Calculated properties

With r²SCAN, we obtain for an In atom (neighbours O at 2.11, 2.13, 2.14, 2.19 and 2.24 Å; H at 1.92 Å; nearest metal In at 3.07 Å; 1.92 Å from the defect) at interstitial H (charge -1; as H on metal; nearest metals In at 1.9 Å, In at 1.9 Å, In at 2.1 Å, In at 3.0 Å and In at 3.2 Å) in amorphous indium zinc oxide with an atomic In:Zn ratio of 5:1 (remark: such values missed their lab check, which had only other elements; a learned potential made the glass; usually not the lowest form at this charge) a ¹¹⁵In NQCC (C_Q) of 127 MHz and a quadrupole asymmetry parameter η of 0.53.